DFT results

MoO2F2(ads) → MoO2F(ads) + F(ads) on Mo(110) at an Al precoverage of 14.3 nm⁻², lateral cell area: 1.12 nm² by harmonic transition-state theory on r²SCAN+rVV10//rev-vdW-DF2 (remark: the same calculation in rev-vdW-DF2 missed its lab check on clean surfaces' barriers; an adsorbed state may be short-lived; it may split as it lands; may be too fast, as any rise to the separated fragments isn't counted) -> log₁₀ of the forward rate constant kf (s⁻¹) at 200 °C 12.3, log₁₀ of the forward rate constant kf (s⁻¹) at 300 °C 12.3, log₁₀ of the forward rate constant kf (s⁻¹) at 400 °C 12.4
HCHO(a) → CH2(a) + O(a) on Ru(0001) precovered with 1.3 hexafluoroacetylacetonato ligands/nm², 1.59 nm² cell, hfac: hexafluoroacetylacetonate by harmonic transition-state theory on optB88-vdW//rev-vdW-DF2 (remark: the same calculation in rev-vdW-DF2 missed its lab check on clean surfaces' barriers) -> log₁₀ of the forward rate constant kf (s⁻¹) at 200 °C 4.0, log₁₀ of the forward rate constant kf (s⁻¹) at 300 °C 5.6, log₁₀ of the forward rate constant kf (s⁻¹) at 400 °C 6.8, lg(k_rev/s⁻¹) at 300 °C, site-normalised, unit coverages -5.3
CH3CH2I* → C2H5* + I* on Ir(111) precovered with 2.9 CH2CHCH2/nm², lateral cell area: 1.03 nm² by harmonic transition-state theory on RPBE//rev-vdW-DF2 (remark: the program warned about an electronic state; the layer rearranges into a higher form than its reference, and a lower one may exist; the reactant is unbound in this method, so this means little) -> log₁₀ of the forward rate constant kf (s⁻¹) at 200 °C 6.5, log₁₀ of the forward rate constant kf (s⁻¹) at 300 °C 7.7, log₁₀ of the forward rate constant kf (s⁻¹) at 400 °C 8.5
reaction HfCp2(NH)Cl2* → HfCp2(NH)Cl* + Cl* on Hf/N-terminated HfN(100) by harmonic transition-state theory on optB88-vdW//rev-vdW-DF2 (remark: the same calculation in rev-vdW-DF2 missed its lab check on barriers; the saddle has no imaginary mode on a rigid slab) -> log₁₀ of the forward rate constant kf (s⁻¹) at 200 °C 9.7, log₁₀ of the forward rate constant kf (s⁻¹) at 300 °C 10.1, log₁₀ of the forward rate constant kf (s⁻¹) at 400 °C 10.4, lg(k_rev/s⁻¹) at 300 °C, site-normalised, unit coverages 3.4
reaction Al(N(CH3)2)F2* → AlF2* + N(CH3)2* on Al/Ru-terminated RuAl(110) by harmonic transition-state theory on optB88-vdW//rev-vdW-DF2 (remark: the same calculation in rev-vdW-DF2 missed its lab check on barriers) -> log₁₀ of the forward rate constant kf (s⁻¹) at 200 °C 6.2, log₁₀ of the forward rate constant kf (s⁻¹) at 300 °C 7.3, log₁₀ of the forward rate constant kf (s⁻¹) at 400 °C 8.1, lg(k_rev/s⁻¹) at 300 °C, site-normalised, unit coverages 11.1, log10 of the reaction probability per incident gas molecule at 300 °C 0.0
reaction AlCpI* → AlI* + (Cp)* on Al/Cu-terminated η2-CuAl(001) (axes b < c < a) by harmonic transition-state theory on optB88-vdW//rev-vdW-DF2 (remark: the same calculation in rev-vdW-DF2 missed its lab check on barriers; an adsorbate has partly split; the saddle has no imaginary mode on a rigid slab) -> log₁₀ of the forward rate constant kf (s⁻¹) at 200 °C 10.4, log₁₀ of the forward rate constant kf (s⁻¹) at 300 °C 10.4, log₁₀ of the forward rate constant kf (s⁻¹) at 400 °C 10.4
surface Al(CH3)2Cl splitting into Al(CH3)Cl and CH3, all adsorbed, on Al/Ni-terminated NiAl(110) precovered with 7.5 CH3 per nm², lateral cell area: 0.94 nm² by harmonic transition-state theory on rev-vdW-DF2 (remark: this method missed its lab check on clean surfaces' barriers; an adsorbed state may be short-lived; the layer has a lower arrangement that the search missed; the barrier may be far too high, as the path may not begin at the reactant's lowest pose; the saddle has no imaginary mode on a rigid slab; the layer rearranges into a higher form than its reference, and a lower one may exist; may be too fast, as any rise to the separated fragments isn't counted) -> log₁₀ of the forward rate constant kf (s⁻¹) at 200 °C -1.8, log₁₀ of the forward rate constant kf (s⁻¹) at 300 °C 0.2, log₁₀ of the forward rate constant kf (s⁻¹) at 400 °C 1.6
decomposition of surface-bound SiCl3F to surface-bound SiCl2F and Cl on Si-terminated ZrSi2(021) (c < a < b) by harmonic transition-state theory on RPBE//rev-vdW-DF2 (remark: DFT didn't follow the whole path; the reactant is unbound in this method, so this means little) -> log₁₀ of the forward rate constant kf (s⁻¹) at 200 °C 5.5, log₁₀ of the forward rate constant kf (s⁻¹) at 300 °C 6.7, log₁₀ of the forward rate constant kf (s⁻¹) at 400 °C 7.5